| Compound | Symmetry | System | Theory | Remark | Result |
|---|---|---|---|---|---|
| MoNi3 | Pmmn | with the a axis shorter than b | RPBE | not checked against measurements | dimensionless electron–phonon coupling λ_el-ph 0.308; transport electron-phonon coupling constant λ_tr along a 0.336; transport e-ph coupling strength in the b direction, λ_tr,b 0.300; transport electron-phonon coupling strength λ_tr for current along c 0.328; ω_ln (log-averaged phonon frequency) 20.5 meV |
| L12 Pt3Ag | - | - | r2SCAN + spin-orbit coupling | not checked against measurements | dimensionless electron–phonon coupling λ_el-ph 0.427; transport lambda from the Eliashberg transport spectral function, 2∫α²_trF(ω)/ω dω 0.406; ω_ln (log-averaged phonon frequency) 11.0 meV |
| ScNi2In | Fm-3m | - | PBEsol | not checked against measurements | dimensionless electron–phonon coupling λ_el-ph 0.318; transport lambda from the Eliashberg transport spectral function, 2∫α²_trF(ω)/ω dω 0.352; ω_ln (log-averaged phonon frequency) 13.3 meV |
| CrB-type YSi | - | - | r2SCAN + spin-orbit coupling | not checked against measurements | dimensionless electron–phonon coupling λ_el-ph 0.267; transport electron-phonon coupling constant λ_tr along a 0.288; transport e-ph coupling strength in the b direction, λ_tr,b 0.278; transport electron-phonon coupling strength λ_tr for current along c 0.336; ω_ln (log-averaged phonon frequency) 22.4 meV |
| SrAg5 | P6/mmm | - | PBEsol | not checked against measurements | dimensionless electron–phonon coupling λ_el-ph 0.237; transport electron-phonon coupling constant λ_tr along a 0.223; transport electron-phonon coupling strength λ_tr for current along c 0.242; ω_ln (log-averaged phonon frequency) 8.94 meV |
| LuNi2Si2 | I4/mmm | - | RPBE | not checked against measurements | dimensionless electron–phonon coupling λ_el-ph 0.387; transport electron-phonon coupling constant λ_tr along a 0.428; transport electron-phonon coupling strength λ_tr for current along c 0.432; ω_ln (log-averaged phonon frequency) 19.1 meV |
| L10 PtZn | - | - | r2SCAN + spin-orbit coupling | not checked against measurements | dimensionless electron–phonon coupling λ_el-ph 0.163; transport electron-phonon coupling constant λ_tr along a 0.154; transport electron-phonon coupling strength λ_tr for current along c 0.189; ω_ln (log-averaged phonon frequency) 11.9 meV |
| antifluorite Ir2P | - | - | r²SCAN | not checked against measurements; the lattice has imaginary phonons at 295 K in one or more functionals | dimensionless electron–phonon coupling λ_el-ph 0.247; transport lambda from the Eliashberg transport spectral function, 2∫α²_trF(ω)/ω dω 0.214; ω_ln (log-averaged phonon frequency) 15.2 meV |